We ran DFT-PBEsol on the (11-20) surface of InScN2 in P3m1 (7.1 Å film) and found that its mean distance to the nearest neighbour is 2.055 Å, its distance between the film's outermost nuclei is 5.447 Å and its shortest distance between two atoms is 2.008 Å. We ran DFT-PBE on IrNiGe2 (100) in Pmn21 (d_slab = 3.6 Å) and found that its mean distance to the nearest neighbour is 2.417 Å, its distance between the film's outermost nuclei is 2.592 Å and its shortest distance between two atoms is 2.417 Å. We ran DFT-PBE on L10 NiFe (101) in P4/mmm (d_slab = 16.5 Å) and found that its mean distance to the nearest neighbour is 2.492 Å, its distance between the film's outermost nuclei is 14.35 Å and its shortest distance between two atoms is 2.473 Å. When orthorhombic PdGe (100) (d_slab = 11.4 Å) is calculated with DFT-PBEsol, the mean distance to the nearest neighbour is 2.487 Å, the distance between the film's outermost nuclei is 10.52 Å and the shortest distance between two atoms is 2.449 Å. We ran DFT-PBEsol on Cd2AsBr (11-20) in P3m1 (d_slab = 8.9 Å) and found that its mean distance to the nearest neighbour is 2.582 Å, its distance between the film's outermost nuclei is 7.703 Å and its shortest distance between two atoms is 2.504 Å. We ran DFT-PBEsol on rocksalt BaS (110) (d_slab = 6.7 Å) and found that its mean distance to the nearest neighbour is 3.108 Å, its distance between the film's outermost nuclei is 4.323 Å and its shortest distance between two atoms is 3.096 Å. When HfZrNi2Sn2 (11-20) in R3m (d_slab = 8.5 Å) is calculated with DFT (LDA), the mean distance to the nearest neighbour is 2.509 Å, the distance between the film's outermost nuclei is 6.670 Å and the shortest distance between two atoms is 2.450 Å. We ran DFT-PBEsol on HfVO4 (100) in P21 (d_slab = 9.6 Å) and found that its mean distance to the nearest neighbour is 1.930 Å, its distance between the film's outermost nuclei is 9.050 Å and its shortest distance between two atoms is 1.721 Å. When the (0001) surface of hcp Co in P63/mmc (12.1 Å film) is calculated with DFT-PBE, the mean distance to the nearest neighbour is 2.436 Å, the distance between the film's outermost nuclei is 10.01 Å and the shortest distance between two atoms is 2.426 Å. When In3AlGa2P3As3 (10-10) in P31m (d_slab = 12.3 Å) is calculated with DFT-PBE, the mean distance to the nearest neighbour is 2.462 Å, the distance between the film's outermost nuclei is 11.23 Å and the shortest distance between two atoms is 2.347 Å. When HfTiO4 (001) in C2/m (d_slab = 12.9 Å) is calculated with DFT-PBEsol, the mean distance to the nearest neighbour is 1.895 Å, the distance between the film's outermost nuclei is 11.23 Å and the shortest distance between two atoms is 1.786 Å. When CeRhAs (010) in Pnma (d_slab = 8.6 Å) is calculated with DFT (LDA), the mean distance to the nearest neighbour is 2.519 Å, the distance between the film's outermost nuclei is 6.836 Å and the shortest distance between two atoms is 2.450 Å. We ran DFT-PBE on FeCoNi (001) in P2/m (d_slab = 6.1 Å) and found that its mean distance to the nearest neighbour is 2.457 Å, its distance between the film's outermost nuclei is 4.060 Å and its shortest distance between two atoms is 2.452 Å. When a 2D sheet of Hf2Sn2Se3S5 in Cm (1L nanosheet) is calculated with PBE+D3(BJ), the mean distance to the nearest neighbour is 2.583 Å, the height between the outermost atoms is 3.264 Å, the lattice constant a is 7.360 Å and the lattice constant b is 12.99 Å. We ran DFT-r2SCAN on the (0001) surface of α-quartz GeO2 in P3221 (7.6 Å film) and found that its mean distance to the nearest neighbour is 1.753 Å, its distance between the film's outermost nuclei is 5.540 Å and its shortest distance between two atoms is 1.724 Å. We ran DFT-PBE on the (11-20) surface of In2Al3Sb5 in R3m (9.0 Å film) and found that its mean distance to the nearest neighbour is 2.719 Å, its distance between the film's outermost nuclei is 7.748 Å and its shortest distance between two atoms is 2.671 Å. When In2GaAlSb4 (11-20) in R3m (d_slab = 11.4 Å) is calculated with DFT-PBE, the mean distance to the nearest neighbour is 2.746 Å, the distance between the film's outermost nuclei is 10.02 Å and the shortest distance between two atoms is 2.665 Å. When Mo2AsP (100) in Pmn21 (d_slab = 8.3 Å) is calculated with DFT-PBE, the mean distance to the nearest neighbour is 2.421 Å, the distance between the film's outermost nuclei is 6.907 Å and the shortest distance between two atoms is 2.326 Å. When rhombohedral Al4C3 (11-20) (d_slab = 8.3 Å) is calculated with DFT-PBEsol, the mean distance to the nearest neighbour is 1.959 Å, the distance between the film's outermost nuclei is 6.881 Å and the shortest distance between two atoms is 1.922 Å. We ran DFT (LDA) on In2Ga2AlAs5 (010) in Cm (d_slab = 4.1 Å) and found that its mean distance to the nearest neighbour is 2.426 Å, its distance between the film's outermost nuclei is 2.828 Å and its shortest distance between two atoms is 2.385 Å. We ran DFT (LDA) on CaBe2Ge2 (100) in P4/nmm (d_slab = 5.9 Å) and found that its mean distance to the nearest neighbour is 2.432 Å, its distance between the film's outermost nuclei is 4.334 Å and its shortest distance between two atoms is 2.255 Å. When In3Al2PAs4 (010) in Cm (d_slab = 4.2 Å) is calculated with DFT-PBE, the mean distance to the nearest neighbour is 2.458 Å, the distance between the film's outermost nuclei is 2.808 Å and the shortest distance between two atoms is 2.348 Å. When double perovskite Ba2YTaO6 (110) in Fm-3m (d_slab = 9.0 Å) is calculated with DFT-PBE, the mean distance to the nearest neighbour is 2.164 Å, the distance between the film's outermost nuclei is 8.587 Å and the shortest distance between two atoms is 1.869 Å. When InGa3AlAs5 (010) in Cm (d_slab = 8.3 Å) is calculated with DFT-PBE, the mean distance to the nearest neighbour is 2.493 Å, the distance between the film's outermost nuclei is 6.847 Å and the shortest distance between two atoms is 2.455 Å. We ran DFT-PBEsol on the (100) surface of θ-Al2O3 in C2/m (11.5 Å film) and found that its mean distance to the nearest neighbour is 1.791 Å, its distance between the film's outermost nuclei is 9.612 Å and its shortest distance between two atoms is 1.755 Å. When W (111) (d_slab = 4.6 Å) is calculated with DFT-PBEsol, the mean distance to the nearest neighbour is 2.485 Å, the distance between the film's outermost nuclei is 3.141 Å and the shortest distance between two atoms is 2.428 Å. When CoCu3 (111) in Pm-3m (d_slab = 8.2 Å) is calculated with DFT-PBEsol, the mean distance to the nearest neighbour is 2.478 Å, the distance between the film's outermost nuclei is 6.112 Å and the shortest distance between two atoms is 2.470 Å. We ran DFT-PBEsol on the (11-20) surface of Pt3NiAl6 in P3m1 (4.2 Å film) and found that its mean distance to the nearest neighbour is 2.492 Å, its distance between the film's outermost nuclei is 2.139 Å and its shortest distance between two atoms is 2.426 Å. When RhCo (10-10) in R-3m (d_slab = 3.8 Å) is calculated with DFT-PBEsol, the mean distance to the nearest neighbour is 2.426 Å, the distance between the film's outermost nuclei is 2.747 Å and the shortest distance between two atoms is 2.337 Å. When Ru3NiPt2Al6 (010) in Cmmm (d_slab = 6.4 Å) is calculated with DFT-r2SCAN, the mean distance to the nearest neighbour is 2.538 Å, the distance between the film's outermost nuclei is 4.222 Å and the shortest distance between two atoms is 2.515 Å. We ran DFT-PBE on GaAlNAs (11-20) in P3m1 (d_slab = 3.6 Å) and found that its mean distance to the nearest neighbour is 1.973 Å, its distance between the film's outermost nuclei is 2.956 Å and its shortest distance between two atoms is 1.797 Å. When CoNi2Si6 (001) in Immm (d_slab = 11.4 Å) is calculated with DFT-PBEsol, the mean distance to the nearest neighbour is 2.300 Å, the distance between the film's outermost nuclei is 9.512 Å and the shortest distance between two atoms is 2.258 Å.